First-principles data

## ordered Hf0.2Ti0.8N (C2/m), H interstitial
r²SCAN results
binding energy for single-H insertion: -2.08 eV
relaxation volume of one H interstitial: 2.6 Å3
difference in total cell magnetic moment (with minus without one interstitial H atom): 0.00 μ_B

## Nb5MoSb2 (P-4m2), interstitial H
r²SCAN results
remark: in a cell of 8 atoms
binding energy for single-H insertion: -0.04 eV
relaxation volume of one H interstitial: 2.8 Å3